HSE06 gives a neutral Cl vacancy in Ag2ZnCl4 (I-4) (35-atom cell, from the pure elements) (remark: doubtful: it includes the strain energy of another functional's geometry) a defect formation energy of 3.07 eV. r²SCAN gives Co2 Fe3 Ge3 Ni1 (No. 38) an average distance between Ni and its 4 nearest neighbours of 2.328 Å. HSE06 predicts that the neutral F vacancy (V$_{F}$) (next to 1 Ni and 1 Y) in F8 Ni1 Y2 (No. 12) (33-atom host supercell) has an average nearest-neighbor outward relaxation at the defect site of -0.114 Å and a maximum change in position of a host atom of 0.237 Å. PBEsol+D3(BJ) predicts that a neutral As vacancy (site 2 of 6) in GaAl6PAs6 (R3m) (42-atom cell) (remark: doubtful: the moment doesn't fit the electron count, so bands are partly filled on this k-mesh) has a M$_{tot}$ per cell of 0.751 Bohr magnetons and a highest spin moment of any atom of 0.184 Bohr magnetons. r²SCAN gives the neutral Tc vacancy (V$_{Tc}$) in Br4 Cs2 I2 Tc1 (No. 139) (36-atom host supercell) an average nearest-neighbor outward relaxation at the defect site of -0.028 Å and a maximum change in position of a host atom of 1.692 Å. PET-OMAD-S (machine-learned potential) predicts that Ir1 Pt1 Zn1 Zr1 (No. 119) has a min. optical phonon freq. at Γ (imag. as negative) of 116.2 cm^-1. PBEsol gives a neutral Mn vacancy (site 2 of 2) in YMn2Si (R3m) (32-atom cell) a DOS near E$_F$ (about ±0.4 eV) of 0.846 states/eV per atom, a degree of spin polarisation around E$_F$ of -1.25 %, a M$_{tot}$ per cell of 4.492 Bohr magnetons and a highest spin moment of any atom of 1.623 Bohr magnetons. PET-OMat-S (machine-learned potential) gives S1 Sb2 Y3 (No. 164) a VRH shear modulus G of 37.27 GPa, a Young's modulus (Voigt–Reuss–Hill average) of 94.04 GPa, an elastic constant C$_{11}$ of 110.1 GPa, an elastic constant C$_{12}$ of 36.65 GPa, an elastic constant C$_{13}$ of 49.74 GPa and an elastic constant C$_{33}$ of 99.72 GPa. r²SCAN gives a (110) film of AuAg6Zn2 (about 11 Å thick (on the ordered crystal's own axes)) a DOS near E$_F$ (about ±0.2 eV) of 0.226 states/eV per atom. HSE06 gives a Pb-for-B substitution (Pb$_{B}$) in Al1 B1 Cu2 Se4 (No. 82) (1/4 substitution) a calculated widest band gap in the vicinity of the Fermi level of 1.022 eV and a calculated energy separation between the highest filled and lowest empty states of 0.000 eV. LDA predicts that ordered SrBa$_{1.5}$Ca$_{0.5}$NSb (No. 69) has an atomic volume of 28.0 Å^3/atom. r2SCAN+rVV10 gives O8 P2 W1 (No. 2) a unit cell dimension a of 5.148 Å, a cell length b of 6.901 Å and a length of lattice vector c of 8.114 Å. HSE06 gives a (100)-oriented surface of Fe1 Sc1 Si1 (No. 129) (film 7.8 angstroms in thickness) a calculated energy gap of 0.00 eV. PBEsol gives a film, in (100) orientation, of Al1 Ca1 Zn1 (≈9-Å-thick layer with the outermost Al substituted by Mg, indices in the ordered crystal's lattice basis) a mean distance to the closest neighbouring atom of 2.766 Å, a thickness d from the bottommost to the topmost atom of 7.593 Å and a distance from a substituted site to the nearest host atom in the film of 2.671 Å. LDA predicts that a (001)-oriented surface of Ge1 K1 Te3 (No. 2) (film 13.0 angstroms in thickness) has an electron affinity (EA) of 3.49 eV. HSE03 gives a neutral Y-on-Au antisite (next to 4 Al, 5 Au and 1 Y) in YAu8Al4 (P-1) (26-atom cell) a DOS near E$_F$ (about ±0.4 eV) of 0.279 states/eV per atom. r²SCAN predicts that MnFe4Co6Ge (Imm2) has a magnetic moment of 2.08 μB/atom. SevenNet-0+D3(BJ) (machine-learned potential) gives a neutral Ti-on-Sr antisite defect (Ti$_{Sr}$) in tausonite (strontium titanium trioxide) (pure-element reservoirs, 40-atom supercell) (remark: doubtful: the cell's symmetry or starting geometry may have kept it from a lower structure) a defect formation energy of 4.88 eV. r2SCAN+D3(BJ) predicts that Nb1 S8 W3 (No. 6) has an average layer spacing d$_{avg}$ of 6.065 Å. LDA predicts that a (010)-oriented surface of Ga2 In1 P2 Sb1 (No. 44) (film 10.3 angstroms in thickness) has an ionization potential (IP) of 4.56 eV. MS0 predicts that a Si-for-Al substitution (Si$_{Al}$) in Ag1 Al4 (No. 12) (1/24 substitution) (remark: doubtful: it includes the strain energy of another functional's geometry) has a substitution energy of 0.89 eV. HSE06 predicts that a (010)-oriented surface of In1 Sn4 Sr1 (No. 71) (film 14.0 angstroms in thickness) (remark: doubtful: it includes the strain energy of another functional's geometry) has a surface energy γ of 0.62 J/m². PET-OMAD-S (machine-learned potential) predicts that Ag3 Pd3 Pt2 (No. 38) has a VRH shear modulus G of 55.51 GPa, a Young's modulus (Voigt–Reuss–Hill average) of 150.4 GPa, a maximum phonon frequency at Γ (simulation cell) of 204.3 cm^-1, an enthalpy of mixing ΔH$_{mix}$ from the Amm2 end members Pt$_5$Ag$_3$ and Pd$_5$Ag$_3$ of -18.83 meV per atom, a Poisson's ratio ν$_H$ in the Hill approximation of 0.354 and an isotropic aggregate V$_P$ of 4.195 km s⁻¹. LDA gives Ga substituting for Ge in Ba4GeP (Fddd) (1 in 4) (remark: doubtful: it includes the strain energy of another functional's geometry) a substitution energy of 0.68 eV.